Computed values

rhombohedral IrRh2CoAl4 (R-3m, no. 166)
functional: GAM
energy of formation: -0.9 eV per atom

cubic CuInSn (F-43m, no. 216), +2% strain along the [100] axis, no transverse cell relaxation
functional: PBEsol
computed band gap: 0.0 eV

orthorhombic Ag2NiGeSe4 (Pmn21, no. 31)
functional: HISS
remark: doubtful: it relaxed to a cell whose proportions differ from the given one's by over 8%
computed band gap: 0.5 eV

tetragonal Cs5AuO2Se (P4/mmm, no. 123)
functional: MACE-MPA-0 (machine-learned potential)
elastic constant C44: 5.46 GPa
Poisson's ratio (Hill average): 0.292
longitudinal speed of sound in a polycrystal: 2.467 km/s
transverse speed of sound in a polycrystal: 1.336 km/s
elastic Debye temperature: 131.0 K